DFT results

r2SCAN+rVV10 and r2SCAN predicts that In2ZnSe3S (P1, no. 1) has a wavenumber of the most intense Raman band of 152 cm^-1, an area percentage of the strongest Raman peak of 45, a scattering efficiency of the strongest Raman-active phonon of 3200 ×10⁻⁹ per cm per sr, a Raman scattering efficiency integrated over the whole spectrum of 7100 ×10⁻⁹ per cm per sr and an average ion-clamped dielectric constant of 6.55. r2SCAN meta-GGA predicts that LiSbF4 (P2_13, no. 198) has a wavenumber of the most intense Raman band of 568 cm^-1, an area percentage of the strongest Raman peak of 36, a scattering efficiency of the strongest Raman-active phonon of 79 ×10⁻⁹ per cm per sr, a Raman scattering efficiency integrated over the whole spectrum of 220 ×10⁻⁹ per cm per sr and an average ion-clamped dielectric constant of 2.55. r2SCAN+rVV10 and r2SCAN predicts that BS2 (P2_1/c, no. 14) has a wavenumber of the most intense Raman band of 85 cm^-1, an area percentage of the strongest Raman peak of 20, a scattering efficiency of the strongest Raman-active phonon of 430 ×10⁻⁹ per cm per sr, a Raman scattering efficiency integrated over the whole spectrum of 2200 ×10⁻⁹ per cm per sr and an average ion-clamped dielectric constant of 4.27. r2SCAN meta-GGA predicts that LaP3O9 (C222_1, no. 20) has a wavenumber of the most intense Raman band of 1194 cm^-1, an area percentage of the strongest Raman peak of 17, a scattering efficiency of the strongest Raman-active phonon of 38 ×10⁻⁹ per cm per sr, a Raman scattering efficiency integrated over the whole spectrum of 220 ×10⁻⁹ per cm per sr and an average ion-clamped dielectric constant of 2.65.